DFT results

Task: estimate the DFT (PBEsol) result for orthorhombic Cd₄SnS₅ (space group Imm2, no. 44).
Answer: softest optical mode frequency at q = 0 (negative if unstable) 13.58 1/cm, average high-frequency dielectric constant 6.924 and directionally averaged long-wavelength refractive index 2.631